Relaxed structures from a DFT study of a free-standing 1.76 nm thick (110) film of Os2Al3 (I4/mmm); 8 atomic layers

They can include metastable forms, forms that only their symmetry keeps from distorting, and reference structures, such as a clean host or a free molecule. Many lattices were held, and may come from another functional.

A film (24 Al and 16 Os atoms), relaxed in PBEsol:
40
Lattice="4.3928 0 0 2.1964 7.0801 0 0 0 30.4" pbc="T T F"
Al 2.196 2.793 7.371
Al 4.393 4.287 7.371
Al 2.196 0 7.558
Os 4.393 1.407 7.622
Os 2.196 5.673 7.622
Os 2.196 1.552 9.724
Al 4.393 2.801 9.694
Al 2.196 4.279 9.694
Os 4.393 5.528 9.724
Al 0 0 9.782
Al 2.196 0 11.88
Os 4.393 1.513 11.91
Al 2.196 2.78 11.914
Al 4.393 4.3 11.914
Os 2.196 5.567 11.91
Al 0 0 14.098
Os 2.196 1.502 14.1
Al 4.393 2.776 14.11
Al 2.196 4.304 14.11
Os 4.393 5.578 14.1
Al 2.196 0 16.302
Os 4.393 1.502 16.3
Al 2.196 2.776 16.29
Al 4.393 4.304 16.29
Os 2.196 5.578 16.3
Al 0 0 18.52
Os 2.196 1.513 18.49
Al 4.393 2.78 18.486
Al 2.196 4.3 18.486
Os 4.393 5.567 18.49
Al 2.196 0 20.618
Os 4.393 1.552 20.676
Al 2.196 2.801 20.706
Al 4.393 4.279 20.706
Os 2.196 5.528 20.676
Al 0 0 22.842
Os 2.196 1.407 22.778
Os 4.393 5.673 22.778
Al 4.393 2.793 23.029
Al 2.196 4.287 23.029

A film (24 Al and 16 Os atoms), relaxed in r2SCAN:
40
Lattice="4.3928 0 0 2.1964 7.0801 0 0 0 30.4" pbc="T T F"
Al 2.196 2.804 7.395
Al 4.393 4.276 7.395
Al 2.196 0 7.59
Os 4.393 1.442 7.589
Os 2.196 5.638 7.589
Al 0 0 9.749
Os 2.196 1.552 9.723
Al 4.393 2.793 9.692
Al 2.196 4.287 9.692
Os 4.393 5.528 9.723
Al 2.196 0 11.879
Os 4.393 1.52 11.904
Al 2.196 2.78 11.913
Al 4.393 4.3 11.913
Os 2.196 5.56 11.904
Al 0 0 14.093
Os 2.196 1.508 14.098
Al 4.393 2.773 14.108
Al 2.196 4.307 14.108
Os 4.393 5.572 14.098
Al 2.196 0 16.307
Os 4.393 1.508 16.302
Al 2.196 2.773 16.292
Al 4.393 4.307 16.292
Os 2.196 5.572 16.302
Al 0 0 18.521
Os 2.196 1.52 18.496
Al 4.393 2.78 18.487
Al 2.196 4.3 18.487
Os 4.393 5.56 18.496
Al 2.196 0 20.651
Os 4.393 1.552 20.677
Al 2.196 2.793 20.708
Al 4.393 4.287 20.708
Os 2.196 5.528 20.677
Al 0 0 22.81
Os 2.196 1.442 22.811
Os 4.393 5.638 22.811
Al 4.393 2.804 23.005
Al 2.196 4.276 23.005
